Simulation summary

Calculations on amorphous SiO2/largely crystalline HfO2 with an oxide layer of 75% Po and 25% Dy with r2SCAN (remark: a learned potential made the glass) yield a thickness increment Δt of 3.006 Å and an energy difference ΔE per cation relative to the parent oxide crystal of -0.126 eV.